First-principles data

compound & space group & functional & energy of mixing from In4Al2NSb5 and In4Al2NAs5 in the Pm structure [meV/atom] \\
\hline
In$_{4}$Al$_{2}$NSb$_{2}$As$_{3}$ & Pm, monoclinic & HSEsol & 20.07 \\